Q: What does ωB97M-V//ωB97X-D3(BJ) give for the gas-phase dissociative ionization e⁻ + SiCl3Br → SiCl3⁺ + Br + 2 e⁻ (remark: not checked against measurements)?
A: The thermochemical threshold energy at 0 K is 11.66 eV.

Task: estimate the B2GP-PLYP-D3(BJ)//ωB97X-D3(BJ) result for the gas-phase dissociative ionization e⁻ + GeMeBr2 → GeMeBr⁺ + Br + 2 e⁻ (remark: not checked against measurements).
Answer: thermochemical threshold energy at 0 K 10.69 eV

Q: What does B2GP-PLYP-D3(BJ)//ωB97X-D3(BJ) give for the gas-phase dissociative ionization e⁻ + Te(iPr)F → Te(iPr) + F⁺ + 2 e⁻ (remark: not checked against measurements; a structure keeps a stray imaginary mode)?
A: The thermochemical threshold energy at 0 K is 20.89 eV.

Q: What does r²SCAN-D4//ωB97X-D3(BJ) give for the gas-phase DEA pathway of SnH3(CF3) with SnH3⁻ as the ionic fragment and CF3 as the neutral fragment (remark: not checked against measurements)?
A: The thermochemical threshold energy at 0 K is 0.75 eV.

Task: estimate the PBE0-D3(BJ)//ωB97X-D3(BJ) result for the gas-phase dissociative electron attachment e⁻ + GaH2(NiPr2) → GaH(NiPr2)⁻ + H (remark: not checked against measurements).
Answer: thermochemical threshold energy at 0 K 2.01 eV

Q: What does r²SCAN-D4//ωB97X-D3(BJ) give for the RuCl2(CO)⁻ + CO⁺ ion-pair channel of gas-phase RuCl2(CO)2 under electron impact (remark: not checked against measurements)?
A: The thermochemical threshold energy at 0 K is 12.61 eV.

Task: estimate the PBE0-D3(BJ)//ωB97X-D3(BJ) result for electron-impact ion-pair formation from gas-phase CF3CH=CHF giving CF3CHCH⁺ and F⁻ (parent molecule: (E)-1,3,3,3-tetrafluoropropene) (remark: not checked against measurements).
Answer: thermochemical threshold energy at 0 K 11.36 eV

Task: estimate the B2GP-PLYP-D3(BJ)//ωB97X-D3(BJ) result for the gas-phase dissociative ionization e⁻ + InMe(OiPr) → InMe + OiPr⁺ (rearranged) + 2 e⁻ (remark: not checked against measurements).
Answer: thermochemical threshold energy at 0 K 7.55 eV

Task: estimate the PBE0-D3(BJ)//ωB97X-D3(BJ) result for the electron-attachment-induced fragmentation of vapor-phase W(O)H into WO⁻ and neutral H (remark: not checked against measurements).
Answer: thermochemical threshold energy at 0 K 1.81 eV

Q: What does ωB97M-V//ωB97X-D3(BJ) give for the gas-phase dissociative ionization e⁻ + Ge(vinyl) → Ge + C2H3⁺ + 2 e⁻ (remark: not checked against measurements; an atom's spin-orbit lowering may be too small)?
A: The thermochemical threshold energy at 0 K is 11.47 eV.

Q: What does r²SCAN-D4//ωB97X-D3(BJ) give for the gas-phase DEA pathway of SnH2(SiH3) with SnH2⁻ as the ionic fragment and SiH3 as the neutral fragment (remark: not checked against measurements)?
A: The thermochemical threshold energy at 0 K is 0.43 eV.

Task: estimate the B2GP-PLYP-D3(BJ)//ωB97X-D3(BJ) result for the dissociative attachment process e + PHF2 → F⁻ + PHF in the gas phase (remark: not checked against measurements).
Answer: thermochemical threshold energy at 0 K 1.76 eV

Q: What does CCSD(T)//ωB97X-D3(BJ) give for the gas-phase dissociative ionization e⁻ + Si(NMe2)2 → Si(NMe2)⁺ + NMe2 + 2 e⁻ (remark: not checked against measurements)?
A: The thermochemical threshold energy at 0 K is 9.99 eV.

Q: What does CCSD(T)//ωB97X-D3(BJ) give for the Cl⁻ + BHCl⁺ ion-pair channel of gas-phase BHCl2 under electron impact (remark: not checked against measurements)?
A: The thermochemical threshold energy at 0 K is 9.19 eV.

Q: What does r²SCAN-D4//ωB97X-D3(BJ) give for the gas-phase dissociative ionization e⁻ + ZnEt(SH) → Zn(SH) + C2H5⁺ + 2 e⁻ (remark: not checked against measurements)?
A: The thermochemical threshold energy at 0 K is 10.93 eV.

Task: estimate the PBE0-D3(BJ)//ωB97X-D3(BJ) result for the gas-phase ion-pair formation e⁻ + Ga(vinyl)3 → Ga(vinyl)2⁺ + C2H3⁻ + e⁻ (remark: not checked against measurements).
Answer: thermochemical threshold energy at 0 K 9.01 eV

Q: What does CCSD(T)//ωB97X-D3(BJ) give for the gas-phase dissociative ionization e⁻ + VO(NH2) → VO + NH2⁺ + 2 e⁻ (remark: not checked against measurements; some of this molecule's thresholds have a large triples correction)?
A: The thermochemical threshold energy at 0 K is 14.53 eV.

Task: estimate the PBE0-D3(BJ)//ωB97X-D3(BJ) result for the gas-phase ion-pair formation e⁻ + BCl2(dmae) → BCl(dmae)⁺ + Cl⁻ + e⁻ (dmae: 2-dimethylaminoethoxo) (remark: not checked against measurements).
Answer: thermochemical threshold energy at 0 K 5.88 eV

Task: estimate the r²SCAN-D4//ωB97X-D3(BJ) result for the O⁻ + OsOF2⁺ ion-pair channel of gas-phase OsO2F2 under electron impact (remark: not checked against measurements).
Answer: thermochemical threshold energy at 0 K 13.23 eV

Task: estimate the ωB97M-V//ωB97X-D3(BJ) result for the gas-phase dissociative ionization e⁻ + MgHEt → MgH⁺ + C2H5 + 2 e⁻ (remark: not checked against measurements).
Answer: thermochemical threshold energy at 0 K 9.33 eV

Task: estimate the PBE0-D3(BJ)//ωB97X-D3(BJ) result for the gas-phase ion-pair formation e⁻ + Si(NMe2)3(OEt) → Si(NMe2)2(OEt)⁺ + NMe2⁻ + e⁻ (remark: not checked against measurements).
Answer: thermochemical threshold energy at 0 K 8.96 eV

Q: What does r²SCAN-D4//ωB97X-D3(BJ) give for the gas-phase dissociative ionization e⁻ + RhCp(OH2) → Rh(OH2)⁺ + Cp + 2 e⁻ (remark: not checked against measurements; a structure keeps a stray imaginary mode)?
A: The thermochemical threshold energy at 0 K is 9.89 eV.

Task: estimate the PBE0-D3(BJ)//ωB97X-D3(BJ) result for the gas-phase dissociative electron attachment e⁻ + AlPhCl2 → AlCl2 + Ph⁻ (remark: not checked against measurements).
Answer: thermochemical threshold energy at 0 K 2.95 eV

Q: What does ωB97M-V//ωB97X-D3(BJ) give for gas-phase NCO⁺ formation via e⁻ + As(NCO)3 → As(NCO)2 + NCO⁺ + 2e⁻ (remark: not checked against measurements)?
A: The thermochemical threshold energy at 0 K is 14.91 eV.

Q: What does CCSD(T)//ωB97X-D3(BJ) give for the gas-phase dissociative electron attachment e⁻ + GaH3(NMe3) → GaH3⁻ + NMe3 (remark: not checked against measurements)?
A: The thermochemical threshold energy at 0 K is 0.86 eV.

Task: estimate the ωB97M-V//ωB97X-D3(BJ) result for the gas-phase dissociative electron attachment e⁻ + GaMe2(NH2) → GaMe(NH2) + CH3⁻ (remark: not checked against measurements).
Answer: thermochemical threshold energy at 0 K 3.24 eV

Task: estimate the B2GP-PLYP-D3(BJ)//ωB97X-D3(BJ) result for the gas-phase dissociative electron attachment e⁻ + In(OH) → In + OH⁻ (remark: not checked against measurements).
Answer: thermochemical threshold energy at 0 K 2.30 eV

Task: estimate the ωB97M-V//ωB97X-D3(BJ) result for the gas-phase DEA pathway of IrH(PF3) with IrH⁻ as the ionic fragment and PF3 as the neutral fragment (remark: not checked against measurements; includes a large, rough spin-orbit shift).
Answer: thermochemical threshold energy at 0 K 0.89 eV

Task: estimate the ωB97M-V//ωB97X-D3(BJ) result for the gas-phase dissociative electron attachment e⁻ + BH2(NHMe) → BH(NHMe)⁻ + H (remark: not checked against measurements).
Answer: thermochemical threshold energy at 0 K 4.57 eV

Task: estimate the B2GP-PLYP-D3(BJ)//ωB97X-D3(BJ) result for the gas-phase ion-pair formation e⁻ + AsHPh → AsH⁻ + Ph⁺ + e⁻ (remark: not checked against measurements).
Answer: thermochemical threshold energy at 0 K 10.27 eV

Q: What does ωB97M-V//ωB97X-D3(BJ) give for O⁺ fragment ion production via e⁻ + NbO2F → NbOF + O⁺ + 2e⁻ in the gas phase (remark: not checked against measurements)?
A: The thermochemical threshold energy at 0 K is 20.47 eV.

Q: What does B2GP-PLYP-D3(BJ)//ωB97X-D3(BJ) give for the gas-phase dissociative ionization e⁻ + Ru(acac)2(CO) → Ru(acac)(CO)⁺ + acac + 2 e⁻ (acac: acetylacetonato) (remark: not checked against measurements)?
A: The thermochemical threshold energy at 0 K is 11.20 eV.